Simulation summary

Pt2TiAl in C2/m
functional: DFT-r2SCAN
shortest Pt–Al bond length: 2.58 angstrom
minimum Ti–Ti interatomic distance: 2.60 angstrom

Ba6AgAu in R-3
functional: DFT-r2SCAN
shortest Ba–Au bond length: 3.27 angstrom
shortest Ba–Ag bond length: 3.35 angstrom

C36H20F8N4O8 in P-1
functional: r2SCAN+rVV10
shortest C–H bond length: 1.08 angstrom
shortest H–N bond length: 1.10 angstrom
shortest H–O bond length: 1.14 angstrom
shortest C–O bond length: 1.22 angstrom
shortest C–F bond length: 1.33 angstrom
shortest C–N bond length: 1.33 angstrom

Ti2Co3Ge in P63/mmc
functional: DFT-r2SCAN
minimum Co–Co interatomic distance: 2.32 angstrom
shortest Co–Ge bond length: 2.36 angstrom
shortest Ti–Co bond length: 2.68 angstrom